First-principles data

Compound & Symmetry & Case & Method & Calculated band-gap energy [eV] \\
\hline
Sn$_{2}$CO$_{2}$ & - & two-dimensional crystal & HSE06@PBE & 2.13 \\
Au3In4 & I4/mmm & - & GGA-PBEsol & 0.00 \\
sodium peroxide & Immm & - & r²SCAN & 2.51 \\
Cd$_{2}$HgSe$_{3}$ & Imm2 & - & B3PW91 & 0.94 \\